formula, space group, functional, states at the Fermi level [per eV per atom]
Sc₂ZnSi₂, P4/mbm, r²SCAN, 0.25
CuAuIn, Imma, r²SCAN, 0.29